1. Na3O6Sr2V (Fddd): PBE+U volume 14.0 Å³ per atom
2. BeMnSeS (Pmm2): LDA (remark: not the ground state) energy of formation -0.46 eV per atom
3. SSeZn2 (P3m1): LDA energy of formation -0.76 eV per atom
4. AgInPdRe (F-43m), at 4 GPa: SCAN net moment 0.60 μB per atom
5. InS3Sc (P63/mmc): LDA calculated band gap 0.84 eV
6. F8Mg3Pb (Cmmm): PBE volume 12.2 Å³ per atom
7. AsIn4P2Sb (R3m): PBE volume 29.6 Å³ per atom
8. α-Ta2C (P-3m1), +1% biaxial strain in the (0001) plane: MS2 (remark: doubtful) mean Fermi velocity 4.251 10⁵ m/s